Sn2Pd (F-43m) / r²SCAN / shear modulus: 20 GPa / Young's modulus: 55 GPa
YZrN2 (P4/nmm) / r²SCAN / mean surface energy of the equilibrium shape: 1.17 J/m² / share of the equilibrium shape on its main form of face: 63 % / flatness of the equilibrium shape: 1.17 / elongation of the equilibrium shape: 1 / sphericity of the equilibrium shape: 0.80 / formation energy of a 5 nm particle: -1.785 eV per atom
ZnCd2Te3 (Cc) / r2SCAN+rVV10 / formation energy: -0.5 eV per atom
BaB2O4 (I422) / r²SCAN / density: 3.26 g/cm³ / cohesive energy: 6.31 eV/atom [expt.: BaB2O4 (β, R3c): density = 3.85 g/cm³ (calculated from X-ray cell, X-ray diffraction)]
1T-NbTe2 / r2SCAN+rVV10 / barrier to sliding: 2.49 meV/Å² / barrier to sliding, at the harder gap if there are two: 2.49 meV/Å²
MnVP(110) surface (P4/nmm) / r2SCAN+rVV10 / work function: 4.2 eV
WLa6O12(0001) surface (R-3), slab: large / the study of adsorption in HSE06 (starting from r2SCAN's structures) / adsorption energy of OH by HSE06: 1.36 eV
Ga16Ir15 (R-3m) / r²SCAN / density: 15.14 g/cm³ / energy above competing phases: 6 meV/atom / cohesive energy: 5.36 eV/atom / states at Fermi level: 0.20 per eV per atom
SrC2-II (C2/c) / a search for surface states (r2SCAN) (remark: may differ on a face or cut of like energy) / theoretical reach of empty surface states into the gap: 0.00 eV / theoretical reach of filled surface states into the gap: 0.27 eV / theoretical part of the gap that surface states fill: 0.27 eV
Hf7CaS12 (Cmcm) / r²SCAN / shear modulus: 38 GPa / Young's modulus: 96 GPa
Sc10C3O8 (P-1) / r²SCAN / elongation of the equilibrium shape: 1.03 / flatness of the equilibrium shape: 1.04 / share of the equilibrium shape on its main form of face: 28 % / mean surface energy of the equilibrium shape: 1.27 J/m² / formation energy of a 5 nm particle: -2.639 eV per atom / sphericity of the equilibrium shape: 0.85
Zr6ON2 (Pnnm), (101) surface / r²SCAN / surface energy: 2.2 J/m²
Au4Cu20La11Ba2Cs (R-3m) / GGA-PBEsol / density: 7.49 g/cm³ / energy above competing phases: 27 meV/atom / states at Fermi level: 0.69 per eV per atom
B2S3 (Cm) / vdW-DF3-opt2 / density: 1.67 g/cm³ / energy above competing phases: 15 meV/atom [expt.: B2S3 (monoclinic, P21/c): density = 1.93 g/cm³]
Hf5Y2La3N10 (R-3m) / r²SCAN / formation energy: -1.9 eV per atom
Co2HfAl (Fm-3m), (110) surface / r²SCAN / work function: 4.3 eV
Ta3AuBi12O28 (P1) / HSE / theoretical least direct gap: 2.58 eV / theoretical band gap with spin-orbit coupling: 2.43 eV / density: 9.21 g/cm³ / energy above competing phases: 26 meV/atom
NiSc2As (Amm2) / r²SCAN / volume: 18 Å³ per atom
Au8Cu2Pd5Zr5 (P2/c) / r²SCAN / formation energy: -0.6 eV per atom
BeZnGeSiN4 (Pmn21) / a search for surface states (r2SCAN) / theoretical gap at the face: 3.22 eV
Ni2Nd2S(01-15) surface (R-3m) / RPBE / adsorption energy of N by RPBE: -0.60 eV
In8Cu4Rh3Li (Pm-3m) / r²SCAN / bulk modulus: 118 GPa
Mo2CuO7 (P-1) / r2SCAN+U / volume: 14 Å³ per atom
SnZn2S4 (I-4) / HSE / theoretical band gap: 2.6 eV